Ag2ZnRuO4 (space group C2/c); r2SCAN; net magnetic moment μ 0.0 μB/atom
BiInTi3 (space group No. 129); r²SCAN+rVV10; net magnetic moment μ 0.0 μB/atom
InCoCuO4 (space group No. 160); r²SCAN+U; net magnetic moment μ 0.0 μB/atom
CuNiV2Si2 (space group No. 26); r2SCAN; net magnetic moment μ 0.0 μB/atom
FeLa2S4 (space group No. 2); r²SCAN+rVV10; net magnetic moment μ 0.0 μB/atom
half-Heusler RuZrSb; r2SCAN; net magnetic moment μ 0.0 μB/atom
Cu4PdCo3 (space group No. 123); r2SCAN (remark: the magnetic order is undecided); net magnetic moment μ 0.7 μB/atom
Cu6Rb7O13 (space group No. 63); r²SCAN+U (remark: the magnetic order is undecided); net magnetic moment μ 0.0 μB/atom
SeO2 (space group No. 40); r²SCAN+rVV10; net magnetic moment μ 0.0 μB/atom
Ga2MnCl8 (space group No. 7); r²SCAN+U+rVV10 (remark: the magnetic order is undecided); net magnetic moment μ 0.5 μB/atom
SnCr2Se5 (space group No. 29); r²SCAN+rVV10; net magnetic moment μ 0.0 μB/atom
SrTh2H6 (space group Immm); r2SCAN; net magnetic moment μ 0.0 μB/atom
Bi5In2Ni3 (space group No. 139); r²SCAN+rVV10; net magnetic moment μ 0.0 μB/atom
CdMgNd2Fr2Po6 (space group No. 11); r²SCAN+rVV10 (remark: 4f moments left out); net magnetic moment μ 0.0 μB/atom
TiSnO2 (space group P2/m); r²SCAN+U+rVV10 (remark: the magnetic order is undecided); net magnetic moment μ 0.0 μB/atom
Ti4GaO8 (space group No. 8); r²SCAN+U (remark: the magnetic order is undecided); net magnetic moment μ 0.1 μB/atom
AcIrP (space group P213); r2SCAN; net magnetic moment μ 0.0 μB/atom
GaLiGe3 (space group No. 26); r2SCAN; net magnetic moment μ 0.0 μB/atom
Fe2B7 (space group No. 55); r2SCAN (remark: the magnetic order is undecided); net magnetic moment μ 0.0 μB/atom
ScPt2LiO6 (space group No. 65); r2SCAN; net magnetic moment μ 0.0 μB/atom
GaCr8Mg2LiC4 (space group No. 40); r2SCAN; net magnetic moment μ 0.0 μB/atom
ZrI2Br (space group C2/m); r²SCAN+D4; net magnetic moment μ 0.0 μB/atom
Cd2Mg3O5 (space group No. 129); r2SCAN; net magnetic moment μ 0.0 μB/atom
Ir3Ru2Ti3Si2O20 (space group No. 65); r²SCAN+U (remark: the magnetic order is undecided); net magnetic moment μ 0.1 μB/atom